Computed values

formula, space group, system, method, average DOS within approximately ±0.4 eV of the Fermi level [states/eV per atom]
tetragonal Y8AuGe5, "I-4, no. 82", "point defect Ga_Ge (site 1 of 2), sublattice concentration 1/10", r²SCAN, 0.545
hexagonal YSi2, "P6/mmm, no. 191", "point defect Ag_Y, sublattice concentration 1/8", HISS, 0.400